Simulation summary

* ordered In0.5Ga1.5O3 (Cm), uniaxially strained by +1.5% along [010]: SevenNet-0 (machine-learned potential) E_strain 1.626 meV atom⁻¹, uniaxial stress (+ tensile, − compressive) 2.898 GPa
* Bi2Te2Se, freestanding sheet, both in-plane lattice constants changed by +2%: PBEsol E_strain 5.767 meV atom⁻¹, average in-plane stress σ2D (+ tensile, − compressive) 1.438 N/m
* GdCo4B4 (P42/nmc), uniaxially strained by -1.2% along [110]: MACE-MPA-0 (machine-learned potential) E_strain 1.506 meV atom⁻¹, uniaxial stress (+ tensile, − compressive) -4.128 GPa
* ordered Sn0.25Si0.75 (Pmn21), shear strain of +1.8% between the [010] and [100] directions: r²SCAN E_strain 0.939 meV atom⁻¹, σ_shear 0.715 GPa
* SnHgSeTe, freestanding sheet, both in-plane lattice constants changed by +1.5%: PBEsol E_strain 1.765 meV atom⁻¹, average in-plane stress σ2D (+ tensile, − compressive) 0.643 N/m
* In2GaAs3 (P63mc), +0.5% (0001) biaxial strain: PBE E_strain 0.447 meV atom⁻¹, average in-plane stress (tensile positive) 0.557 GPa
* Cu2InGaO4 (P-3m1), +1.2% biaxial strain in the (0001) plane: MACE-MPA-0+D3(BJ) (machine-learned potential) E_strain 2.416 meV atom⁻¹, average in-plane stress (tensile positive) 2.530 GPa
* ordered TlAlS0.5Se1.5 (P3m1), uniaxially strained by -0.8% along [1-100]: PBE+D3(BJ) E_strain 0.379 meV atom⁻¹, uniaxial stress (+ tensile, − compressive) -0.529 GPa